Q: What does HSE06+rVV10 on r2SCAN+rVV10 geometries give for one Rh atom on free-standing monolayer GaSe with one Se vacancy in the upper face (where it lands from above, in a periodic sheet of 63 atoms)?
A: The energy of the highest occupied state referenced to the atom-side vacuum level is -6.11 eV and the E_LUMO − E_vac (atom side) is -4.97 eV.